Simulation summary

[LDA] CuAgAl2Se4 (I-4), 1 + 1 superlattice: mean electron effective mass = 0.10 m_e
[PBE] AlInAs2 (R3m): mean electron effective mass = 0.03 m_e
[mBJ] LuYO3 (P-3m1), superlattice with 4/4 periodicity: mean electron effective mass = 1.23 m_e
[PBEsol+D3(BJ)] InGa2AlAs2P2 (Pm), 1 + 1 superlattice: mean electron effective mass = 0.09 m_e
[rSCAN] tetragonal barium peroxide (I4/mmm): mean electron effective mass = 0.56 m_e
[LAK] Sn2KCsP2 (P3m1), superlattice with 1/1 periodicity: mean electron effective mass = 0.17 m_e